DFT results

Q: What does SevenNet-l3i5 (machine-learned potential) give for intermetallic Ca₃AgSn₂ (P4/mmm)?
A: The ΔHf is -0.5 eV per atom.

Task: estimate the PBEsol result for Rb₂ZrClI₄Br (I4mm).
Answer: relative permittivity εr (electronic contribution, averaged over directions) 4.231 and long-wavelength index of refraction (isotropic average) 2.057

Task: estimate the HSE06 result for CoPd5 (P-62m) (remark: doubtful: the run may have ended in a false, metastable or unconverged electronic or spin state).
Answer: magnetic moment per atom 0.7 μ_B/atom

As measured, Fe3O4 (Fd-3m) at ambient pressure has an ordered moment of 3.82 μB (single crystal, for Fe, 298 K, A (tetrahedral) site, 1.2% Ti, room temperature uncertain).
Task: estimate the PBEsol result for magnetite (iron(II,III) oxide) (Fd3̄m) (20 GPa) (remark: doubtful: the run may have ended in a false, metastable or unconverged electronic or spin state).
Answer: largest local spin magnetic moment μ_spin 3.019 μB